- Ge2SnF8 (space group C2/m, No. 12), two-dimensional (2D) nanosheet, 1 layer: vdW-DF3-opt2 ionization energy 7.31 eV
- Ni5Ga2Sb (space group I4/mmm), (100) surface, 9.3 Å film: r2SCAN+rVV10 surface energy 1.82 J/m²
- Zr4C3O (space group Cmmm, No. 65): DFT-r2SCAN lattice constant a 6.646 Å, lattice constant b 9.345 Å, lattice constant c 3.306 Å, density 6.744 g/cm³, mean distance to the nearest neighbour 2.316 Å, mean distance from C to its 6 nearest neighbours 2.327 Å
- TiRh5 (space group Cmmm, No. 65): DFT-HSE06 calculated band gap 0.00 eV